Simulation summary

YAsO4 (space group I41/a), on the lattice of ScAsO4 by MACE-MPA-0 (machine-learned potential) -> lowest zone-centre optic mode frequency (negative when imaginary) 142.4 cm⁻¹
Sc2S (space group P-3m1), +3.6% uniaxial strain along [1-100], other dimensions held by PBEsol -> lowest zone-centre optic mode frequency (negative when imaginary) 166.7 cm⁻¹